Calculated properties

We ran r2SCAN+rVV10 on HfGeS4 (Cmc21) and found that its average phonon frequency of the Hf atoms is 134 1/cm, its average phonon frequency of the Ge atoms is 181 1/cm and its average phonon frequency of the S atoms is 260 1/cm.
When NASICON Ti2(PO4)3 is calculated with r2SCAN, the mean vibrational frequency is 473 1/cm, the first-moment Debye temperature is 908 K, the largest phonon band gap is 369 1/cm, the vibrational zero-point energy is 88.0 meV/atom and the constant-volume specific heat (Cv, 298 K) is 0.743 J/(g K).
When Bi12SnO20 (I23) is calculated with r2SCAN, the average phonon frequency of the Bi atoms is 104 1/cm, the average phonon frequency of the Sn atoms is 188 1/cm and the average phonon frequency of the O atoms is 361 1/cm.
We ran r2SCAN on rhombohedral V2Fe3Ge2 (R3m) and found that its average phonon frequency of the V atoms is 251 1/cm, its average phonon frequency of the Fe atoms is 264 1/cm and its average phonon frequency of the Ge atoms is 212 1/cm.
When rhombohedral AlRhF6 (R-3) is calculated with r2SCAN, the average phonon frequency of the Al atoms is 446 1/cm, the average phonon frequency of the Rh atoms is 264 1/cm and the average phonon frequency of the F atoms is 362 1/cm.
We ran r2SCAN on spinel Co3Se4 and found that its average phonon frequency of the Co atoms is 221 1/cm and its average phonon frequency of the Se atoms is 178 1/cm.
When CrB-type MnB is calculated with r2SCAN, the average phonon frequency of the Mn atoms is 271 1/cm and the average phonon frequency of the B atoms is 587 1/cm.
We ran r2SCAN+rVV10 on rhombohedral Sn3TeSe8 (R-3m) and found that its mean vibrational frequency is 131 1/cm, its first-moment Debye temperature is 250 K, its largest phonon band gap is 0 1/cm, its vibrational zero-point energy is 24.3 meV/atom and its constant-volume specific heat (Cv, 298 K) is 0.258 J/(g K).
We ran r2SCAN on orthorhombic NdOF (Pnma) and found that its average phonon frequency of the Nd atoms is 149 1/cm, its average phonon frequency of the O atoms is 425 1/cm and its average phonon frequency of the F atoms is 225 1/cm.
When pyrite-type CdSe2 (Pa-3) is calculated with r2SCAN+rVV10, the average phonon frequency of the Cd atoms is 87 1/cm and the average phonon frequency of the Se atoms is 143 1/cm.
We ran r2SCAN+U on triclinic NiGa(BO3)2 (P-1) and found that its mean vibrational frequency is 553 1/cm, its first-moment Debye temperature is 1061 K, its largest phonon band gap is 244 1/cm, its vibrational zero-point energy is 102.9 meV/atom and its constant-volume specific heat (Cv, 298 K) is 0.616 J/(g K).
We ran r2SCAN on monoclinic MgTiSiO5 (Cc) and found that its average phonon frequency of the Mg atoms is 286 1/cm, its average phonon frequency of the Ti atoms is 313 1/cm, its average phonon frequency of the Si atoms is 587 1/cm and its average phonon frequency of the O atoms is 483 1/cm.
We ran r2SCAN on tetragonal NaTbO2 (I4_1/amd) and found that its average phonon frequency of the Na atoms is 215 1/cm, its average phonon frequency of the Tb atoms is 144 1/cm and its average phonon frequency of the O atoms is 377 1/cm.
When Ba3Ge6O9N4 (P3) is calculated with r2SCAN, the average phonon frequency of the Ba atoms is 89 1/cm, the average phonon frequency of the Ge atoms is 293 1/cm, the average phonon frequency of the O atoms is 425 1/cm and the average phonon frequency of the N atoms is 610 1/cm.
We ran r2SCAN on monoclinic AgRhF6 (P2_1/c) and found that its mean vibrational frequency is 278 1/cm, its first-moment Debye temperature is 533 K, its largest phonon band gap is 107 1/cm, its vibrational zero-point energy is 51.7 meV/atom and its constant-volume specific heat (Cv, 298 K) is 0.512 J/(g K).
When triclinic Li2PaWO6 (P-1) is calculated with r2SCAN, the average phonon frequency of the Li atoms is 363 1/cm, the average phonon frequency of the Pa atoms is 135 1/cm, the average phonon frequency of the W atoms is 174 1/cm and the average phonon frequency of the O atoms is 379 1/cm.